Formula; Space group; Case; Theory; Remark; Surface energy γ [J/m2]
(101̄0) Mg₂Ni₃As surface; P6₃/mmc, #194; 12.9 Å thick film; HSEsol; doubtful: it includes the strain energy of another functional's geometry; 1.60